## Zr2TiS3H3Br3 (Cm)
r2SCAN+D3(BJ) results
remark: without LO-TO splitting
highest optical phonon frequency at Γ: 1329 cm⁻¹

## In4LaY (F-43m)
HSE06 hybrid DFT results
electronic DOS in a window of about ±0.2 eV centered on the Fermi energy: 0.399 states/eV per atom